First-principles data

At the MACE-MPA-0 (machine-learned potential) level, La2LiS8Y3 (space group #1) (remark: doubtful: the cell and its end members may not have kept one structure) shows an energy of mixing from La5LiS8 and Y5LiS8 in the I-4 structure of 13.86 meV/atom.